When ZnAuLa2Si2 in P-6m2 is calculated with HSE12s, the theoretical band gap is 0.00 eV.

We ran DFT-HSE06 on Ba2NaRbP2 in P-4m2 and found that its formation energy is -0.76 eV/atom.

We ran GW (G0W0@PBE) on CaZn2O3 in P3m1 and found that its theoretical smallest direct gap is 2.420 eV.

When CaSrF4 in Cmcm is calculated with DFT-r2SCAN, the density is 3.173 g/cm³, the mean distance to the nearest neighbour is 2.281 Å, the lattice constant a is 4.209 Å, the lattice constant b is 17.28 Å, the lattice constant c is 5.863 Å and the mean distance from the Ca site to its 6 nearest neighbours is 2.241 Å.